## rhombohedral HfTi2V2N5 (space group R3m), on the lattice of HfTi2Nb2N5
PBE results
remark: doubtful
density of states within about 0.2 eV of the Fermi level: 0.669 states/eV per atom
spin polarisation near the Fermi level: 20.27 %
largest spin moment on one atom: 0.678 μB

## PbSiGe2 (space group P3m1)
PBEsol results
density of states within about 0.2 eV of the Fermi level: 0.202 states/eV per atom

## tetragonal ordered Sn1.5Ge0.5C (space group I-4m2), +1% uniaxial strain along [110]
PBEsol results
remark: doubtful
density of states within about 0.2 eV of the Fermi level: 0.100 states/eV per atom

## monoclinic Fe5Co2MnPtNi (space group Pm)
r2SCAN results
density of states within about 0.2 eV of the Fermi level: 0.564 states/eV per atom
spin polarisation near the Fermi level: -51.99 %
largest spin moment on one atom: 3.034 μB

## MgPtAgGa (space group F-43m)
rev-vdW-DF2 results
density of states within about 0.2 eV of the Fermi level: 0.322 states/eV per atom
mean Fermi velocity: 10.06 10⁵ m/s

## monoclinic Zr2Ta3C5 (space group C2/m), +0.75% biaxial strain in the (001) plane
PBEsol results
density of states within about 0.2 eV of the Fermi level: 0.296 states/eV per atom
energy relative to the unstrained cell: 2.581 meV/atom
mean in-plane stress, positive in tension: 4.796 GPa

## rhombohedral V5CN4 (space group R-3m), at 9 GPa
r2SCAN results
density of states within about 0.2 eV of the Fermi level: 0.700 states/eV per atom

## tetragonal La2NiTiO6 (space group P4/mmm)
PBEsol results
density of states within about 0.2 eV of the Fermi level: 0.188 states/eV per atom
spin polarisation near the Fermi level: 5.98 %